Crystal  Space group  Case  Method  Seebeck coefficient S at T = 600 K and doping concentration 1e+18 cm⁻³ [μV K⁻¹]  Seebeck coefficient S at T = 600 K and doping concentration 1e+19 cm⁻³ [μV K⁻¹]  Seebeck coefficient S at T = 600 K and doping concentration 1e+20 cm⁻³ [μV K⁻¹]  Seebeck coefficient S at T = 600 K and doping concentration 1e+21 cm⁻³ [μV K⁻¹]
SrCa3O4  Pm-3m  electrons  HSE06+SOC  -616  -418  -226  -74